Calculated properties

Formula	Space group	Case	Method	Remark	Result
a-HfO$_{2}$-coated MoS$_{2}$ monolayer	-	O atom (bonded to 3 Hf at 2.07 to 2.24 Å; 0.0 Å from the defect's centre; 1.5 Å into the amorphous HfO2 from the interface) at an O dangling bond (backed by three Hf) (charge -1; 1.5 Å into the amorphous HfO2 from the interface) in a stack	HSE06 ΔSCF on HSE06+D3(BJ) geometries	atoms' shifts narrowly missed their lab check; one small model of the interface	O 1s BE shift (reference: mean peak position inside the amorphous HfO$_{2}$, defect absent) -1.24 eV
Ru(0001) with 0.25 ML of O in hcp hollows, (2×2)	-	band of the antisymmetric C-H stretch of CH3 bonded to C (2 modes per cell) at the reacting site after the step Pt(MeCp)Me3 → Pt(MeCp)Me2* + Me*, slab model with a cell area of 1.0 nm²	rev-vdW-DF2	not checked against measurements; the product may have lower forms	I$_{IR}$ per cell (E ⊥ surface) 2.1 km/mol
amorphous 1:3:6 indium-gallium-zinc oxide	-	O atom (bonded to 2 Ga and 1 Zn; 3.63 Å from the defect) at an O vacancy holding one H (charge -1; as H on metal; the missing O was bonded to 4 Zn; nearest metals Zn at 1.6 Å, Zn at 1.8 Å, Zn at 1.8 Å, Zn at 2.3 Å and Zn at 3.1 Å)	r2SCAN	such values missed their lab check; a learned potential made the glass; metals trap two of the electrons, and in HSE06 such forms are almost never as stable as charge +1; the sign means little, as η is near 1	C_Q (e²qQ/h) of ¹⁷O -4.71 MHz; quadrupole asymmetry parameter η 0.98
GeSe$_{2}$ (amorphous)	-	one triplet O2 molecule, most stable location in one simulation box, center-to-nearest-atom distance in undisturbed glass: 3.42 Å, shortest contact: O···Se 3.30 Å	r2SCAN+rVV10	not checked against measurements; a learned potential made the glass; the search can miss sites where the gas takes an electron or reacts	solution energy (relative to the free gas, negative if bound) -0.26 eV; zero-point energy correction to the solution energy 0.02 eV
amorphous Ga2O3	-	Ga atom (bonded to 5 O; 3.03 Å from the defect) at interstitial H (charge -1; as a hydroxyl; nearest metals Ga at 2.4 Å, Ga at 2.6 Å, Ga at 3.0 Å, Ga at 3.4 Å and Ga at 3.4 Å)	r2SCAN	such values missed their lab check; a learned potential made the glass; metals trap two of the electrons; includes a lasting rearrangement of the glass	⁷¹Ga NMR quadrupolar coupling parameter C_Q -17.0 MHz; quadrupole asymmetry parameter η 0.66
an O vacancy near the interface of SiO2 on Si(001) (model 3)	-	4.2 Å into the amorphous SiO2 from interface 1, at a site bonded to 2 Si	TASK	one site in one model; the same calculation in HSE06 missed its lab check	effective U for charge state +1 -1.95 eV
V_O–N complex near the a-Al$_{2}$O$_{3}$/1L-MoS$_{2}$ interface	-	1.5 Å from interface 1 on the amorphous Al$_{2}$O$_{3}$ side	HISS	one site in one model; one charge is only metastable; the same calculation in HSE06 missed its lab check	trap energy above the valence band of 1L MoS$_{2}$, 0/-1 transition 2.23 eV
hexagonal Ti$_{2}$AlN	P6$_{3}$/mmc	Na$_{\mathrm{Al}}$ center	PBEsol on r2SCAN geometries	not checked against measurements	dissolution energy of Na with elemental bulk Na and Al as reference states 3.06 eV
a Ga dangling bond (backed by three N) near the interface of Al2O3 on Al0.25Ga0.75N(0001)	-	0.9 Å into the Al0.25Ga0.75N from interface 1, the Ga face, (0001), of Al0.25Ga0.75N against Al2O3, total charge 0, reaction: among the atoms of Ga-F + H2O, a step that breaks Ga-F, O-Al, Al-F and O-H and forms O-H, Al-O and Al-F	HISS	one path at one site in one model; a more direct path may be much lower; not checked against measurements	reverse activation energy 1.11 eV
germanium	-	Mn$_{\mathrm{Ge}}$ center, charge state 0, 3 unpaired spins, defect concentration 1e20 cm⁻³	r2SCAN + T-matrix and Boltzmann transport	this method missed its lab check; leaves out scattering by the defect's spin or reorientation	average phonon-defect scattering rate at 0.5 THz due to the mass difference only 0.00064 ns⁻¹; average phonon-defect scattering rate at 1 THz due to the mass difference only 0.011 ns⁻¹; average phonon-defect scattering rate at 1.5 THz due to the mass difference only 0.075 ns⁻¹; average phonon-defect scattering rate at 2 THz due to the mass difference only 0.56 ns⁻¹; average phonon-defect scattering rate at 3 THz due to the mass difference only 2.3 ns⁻¹; average phonon-defect scattering rate at 4 THz due to the mass difference only 1.3 ns⁻¹
HfC	Fm-3m	Fe migration by the vacancy mechanism, on Hf's site, paired with a vacancy of Hf	RPBE on r2SCAN geometries	-	transition-state iron magnetic moment 1.76 Bohr magnetons
a shorted capacitor of wurtzite Al0.86Sc0.14N (0001) between N-ended MoN(0001) electrodes	-	8 cation planes thick, ordered alloy with zigzag chains of the rarer cation, NiAs-type MoN strained to fit the film, abrupt single-domain model, at the interface that the polarization points toward	r2SCAN+rVV10	not checked against measurements; an electrode reconstructed	interfacial separation (outermost film cations to first electrode plane) 1.83 Å; first-layer buckling of the electrode 0.11 Å; area-normalized Bader charge of the adjacent half-electrode -7.01 e/nm²; average Bader charge of the film's outermost N atoms -2.27 e; height of the film's outermost N atom relative to its last cation plane -0.54 Å
cubic boron phosphide	F$\bar{4}$3m	C_B at the (111) CTB, rotational twin, +1 charge state, energy zero at its bulk site on the lower-energy side of the polar interface	PBEsol on rescaled r2SCAN geometries (VASP)	not checked against measurements; uncertain by about 0.005 eV from the potential step across the fault	site energy at 1.0 Å from the fault center toward the anion face (hexagonal stacking) 0.041 eV; segregation energy in a cubic-stacked layer 1.6 Å from the fault centre towards the cation face 0.082 eV; site energy E$_{site}$ in cubic (ABC) stacking at a distance of 3.6 Å from the central plane of the fault in the anion-face direction 0.014 eV
orthorhombic dimolybdenum carbide	Pbcn	O$_{\mathrm{i}}$ migration, along the fastest direction [001], p(O$_{2}$) = 1 bar, assuming a dilute solution and no compound formation	PBEsol + harmonic transition-state theory on rescaled r2SCAN geometries and vibrations	not checked against measurements; the lowest interstitial has a host atom off its site, which may take a high barrier to reach; in the undisturbed crystal it would dissolve less, bind to vacancies more strongly and perhaps move faster; reaching this path from the most stable site may cost more; beyond the dilute limit, so only a formal value	base-10 logarithm of the permeability in atoms per meter per second at 100 °C 10.3
aqueous conversion of [Ru(C2H7NO)(OH)(H2O)4]⁺ (octahedral, singlet, ligand bound by 1 amine N, protonated at alcohol O) to [Ru(C2H6NO)(H2O)4]⁺ (octahedral, singlet, ligand bound by 1 alcohol O and 1 amine N)	-	balanced by liquid water; ligand, in any protonation state: ethanolamine	ωB97M-V/SMD//B3LYP-D4 with 12 explicit outer waters and a learned potential's vibrations	not checked against measurements; unsure by about 10 kJ/mol	ΔG°(25 °C) 7.0 kJ/mol
NH$_{4}$⁺-assisted Ge–Si cleavage by aqueous HF$_{2}$⁻ in the GeH$_{3}$-SiH$_{3}$ model of SiGe	-	adduct-free direct pathway, 1 M etchant as a preformed complex, 3 added explicit waters	ωB97M-V/SMD//B3LYP-D4	this method missed its lab check; ωB97M-V's barriers for Ge and SiGe are far above those from measured etch rates	ΔE‡_elec(gas) contribution to ΔG‡ (25 °C) 134.1 kJ/mol; implicit solvation term in ΔG‡ (25 °C) -11.6 kJ/mol; zero-point vibrational energy (ZPVE) contribution to the Gibbs energy of activation at 25 °C -5.1 kJ/mol; thermal enthalpy contribution to ΔG‡ at 25 °C 3.7 kJ/mol; −TΔS contribution to ΔG‡ at 25 °C 40.3 kJ/mol
clean GaAs(001)-β2(2×4)	-	reaction Zn(C2H5)2(g) → ZnC2H5* + C2H5* (dissociative adsorption; ZnC2H5 goes to the As atom and C2H5 to the Ga atom) at a threefold atom at the trench's edge and the dimer atom that it bears (bare Ga and bare As), 2.55 nm² simulation cell	RPBE//r2SCAN+rVV10	not checked against measurements	E$_{ads}$ before reaction (negative = bound) 0.35 eV; energy change on going from the separated reactants to the product -0.64 eV
amorphous indium gallium oxide with an atomic In:Ga ratio of 3:1	-	Ga atom (bonded to 4 O; 2.38 Å from the defect) at interstitial H (charge -1; as H on metal; nearest metals In at 1.8 Å, In at 2.3 Å, Ga at 2.4 Å, Ga at 2.6 Å and Ga at 2.9 Å)	HSE06 on r2SCAN geometries	such values missed their lab check; a learned potential made the glass; it may ionize in a larger cell; usually not the lowest form at this charge; the sign means little, as η is near 1	⁷¹Ga NMR quadrupolar coupling parameter C_Q -12.3 MHz
zinc-blende InP	F-43m	Os on In's site, in its lowest form at each charge	r2SCAN	-	(+/0) level relative to the valence band maximum 0.87 eV; shift per unit pressure of the (+1/0) defect level measured from the valence band edge, E$_{T}$ − E$_{V}$ -9 meV/GPa; ∂(E$_{CBM}$ − ε(+1/0))/∂P 94 meV/GPa
SiF$_{4}$ on bare beta-Si$_{3}$N$_{4}$(0001)	-	coverage 0.67 per nm², reacted: split into SiF3 (on N and Si) and F (on Si), 1 Si-F bond opened	rev-vdW-DF2//r2SCAN+rVV10	not checked against measurements; the surface is metastable, as it has a lower form; other products may be lower	reactive adsorption energy from the gas (negative if exothermic) -3.60 eV
isolated V atom on a suspended pristine 1T-PtSe$_{2}$ monolayer	-	-	RPBE on r2SCAN+rVV10 geometries	the same calculation in r2SCAN+rVV10 missed its lab check; at its deepest site the atom has taken the place of one Pt, which it pushed off	−ΔE$_{ads}$ at the most stable site, relative to the free atom 3.97 eV
OH-terminated α-cristobalite SiO$_{2}$(101) with 4.9 single Si-OH groups per nm²	-	band of the bend of OH bonded to Si (mixed with the Si-O stretch of OH bonded to Si; the 3rd highest in wavenumber of 4 such; one mode per cell) at the reacting site after the step O-H* + Si(nPr)(OMe)3 → O-Si(nPr)(OMe)2* + MeOH, slab model with a cell area of 1.6 nm²	PBEsol	not checked against measurements; the product may have lower forms	I$_{IR}$ per cell (E ⊥ surface) 110 km/mol
m-hafnium oxide	-	Sr$_{\mathrm{Hf}}$–W$_{\mathrm{Hf}}$, lowest-energy configuration for each charge state	r2SCAN	not checked against measurements	acceptor ionization energy (0/-) 2.72 eV; shift per unit pressure of the (0/-1) defect level measured from the valence band edge, E$_{T}$ − E$_{V}$ 6 meV/GPa; ∂(E$_{CBM}$ − ε(0/-1))/∂P -1 meV/GPa
Zn2SnO4 (P4122) with Si on 6.25% of the Zn sites (1.5×10²¹ cm⁻³)	-	periodic array of neutral dopants, site beside 4 O, at the undoped r2SCAN lattice, site symmetry 2, no spin-orbit coupling	TASK on r2SCAN geometries	the same calculation in HSE06 missed its lab check; another form is close in energy, and other methods may prefer it	height of the Fermi level above the valence band top 4.450 eV; doping-induced increase in optical bandgap 1.557 eV; optical effective mass of electrons m*$_{opt}$ 0.645 m0; bare free-carrier plasmon energy 2.57 eV